Crystal; Space group; System; Method; Volume [Å³ per atom]
Pt3Ru3Ce2B4; P6/mmm, No. 191; uniaxial [0001] strain of +1.5%; PET-OMat-S (machine-learned potential); 14